Computed values

| compound | symmetry | case | theory | remark | result |
|---|---|---|---|---|---|
| TiPtAg | I4mm | - | LAK | doubtful: it includes the strain energy of another functional's geometry | formation energy from the elements -0.5 eV atom⁻¹ |
| HfZrPtSe₆ | No. 8 | - | evGW0@r²SCAN | - | calculated E_gap 1.4 eV |
| BeMgSe₂ | No. 122 | - | PET-OMAD-S (machine-learned potential) | without LO-TO splitting | top zone-centre optical mode 502 1/cm |
| Fr2MnI5Cl | I4mm | - | PBEsol | - | average volume per atom 39 A^3/atom |
| NaMnSb | No. 129 | -1% [100] uniaxial strain | HSE06 | - | magnetization M 0.0 μB per atom |
| Sr₆Si₂N | No. 225 | - | r²SCAN-L | - | average volume per atom 30 A^3/atom |
| HfTiNbGe | No. 99 | - | r²SCAN+SOC | - | average volume per atom 18 A^3/atom |
| Sr₂MoWO₈ | No. 82 | - | HSE06 | - | calculated E_gap 5.4 eV |